First-principles data

When MgScIrRh (F-43m) is calculated with SevenNet-l3i5 (machine-learned potential), the bulk elastic modulus is 138 GPa.
When ScCuSSe (C2/m) is calculated with SevenNet-l3i5+D3(BJ) (machine-learned potential), the bulk elastic modulus is 67 GPa.
We ran DFT-LDA on CdScAsSe (R3m) and found that its bulk elastic modulus is 61 GPa.
When Hf3Ta2NbC6 (P-3m1) is calculated with PET-OMAD-S (machine-learned potential), the bulk elastic modulus is 263 GPa.
We ran DFT (PBEsol) on InGaB2N4 (R3m) and found that its bulk elastic modulus is 214 GPa.
When Mg3CdSTe3 (R3m) is calculated with B3LYP, the bulk elastic modulus is 38 GPa.
When GeSn2S5Se (P3m1) is calculated with rVV10, the bulk elastic modulus is 37 GPa.
When TiAlN2 (I41/amd) is calculated with DFT (PBEsol), the bulk elastic modulus is 276 GPa.
We ran SevenNet-0 (machine-learned potential) on TiTaNb2Ge2 (P4mm) (remark: doubtful: the cell is unstable against strain in DFT) and found that its bulk elastic modulus is 187 GPa.
When TaSiGe (P4/nmm) is calculated with DFT (PBEsol), the bulk elastic modulus is 172 GPa.
When In2Te5 (I4/m) is calculated with DFT (PBEsol), the bulk elastic modulus is 20 GPa.
When Nb3Se (Pm-3n) is calculated with HSE12s+SOC, the bulk elastic modulus is 181 GPa.
We ran SevenNet-0+D3(BJ) (machine-learned potential) on CaWS4 (I41/a) and found that its bulk elastic modulus is 39 GPa.
We ran DFT (PBEsol) on Sr2Ca2Mg2As3P (Cm) and found that its bulk elastic modulus is 45 GPa.
When ordered In0.8Ga0.2As (I-4) is calculated with PET-OMat-S (machine-learned potential), the bulk elastic modulus is 50 GPa.
We ran PET-OMAD-S (machine-learned potential) on ScBS3 (C2/m) and found that its bulk elastic modulus is 83 GPa.
When TaNb2Si2 (P4/mbm) is calculated with DFT (PBEsol), the bulk elastic modulus is 212 GPa.
When YZnGa2 (P4/mmm) is calculated with SevenNet-0 (machine-learned potential), the bulk elastic modulus is 62 GPa.
When K2Li2PtO4 (C2/m) is calculated with DFT (PBEsol), the bulk elastic modulus is 78 GPa.
When MgSnPSb (I212121) is calculated with DFT (PBEsol), the bulk elastic modulus is 46 GPa.
When Hf2TaC3 (P-3m1) is calculated with DFT (PBEsol), the bulk elastic modulus is 281 GPa.
We ran EAM (force field) on MgCuAl (Imma) and found that its bulk elastic modulus is 84 GPa.
When Tl2Ga2AlN5 (R3m) is calculated with PET-OMAD-S (machine-learned potential), the bulk elastic modulus is 144 GPa.
When HfTi3C4 (Pm-3m) is calculated with PET-OMat-S (machine-learned potential), the bulk elastic modulus is 244 GPa.
We ran PET-MAD-S 1.6 (machine-learned potential) on Ba3Ca2As4 (C2/m) and found that its bulk elastic modulus is 34 GPa.
We ran PET-MAD-S 1.6 (machine-learned potential) on CuGa2AsSeS (C2221) and found that its bulk elastic modulus is 67 GPa.
We ran PET-OMat-S (machine-learned potential) on TiHfV2N4 (P3m1) and found that its bulk elastic modulus is 222 GPa.
When Cd2HgZnS4 (P-4m2) is calculated with PET-OMAD-S (machine-learned potential), the bulk elastic modulus is 63 GPa.
When HgSnAs2 (I-42d) is calculated with PET-OMat-S (machine-learned potential), the bulk elastic modulus is 46 GPa.
When Sc2InGaN4 (P2/m) is calculated with DFT (PBEsol), the bulk elastic modulus is 205 GPa.
We ran PET-OMat-S (machine-learned potential) on LaMn2Ga2 (I4/mmm) (remark: not the ground state) and found that its bulk elastic modulus is 46 GPa.
When NbW2Mo (F-43m) is calculated with HISS, the bulk elastic modulus is 294 GPa.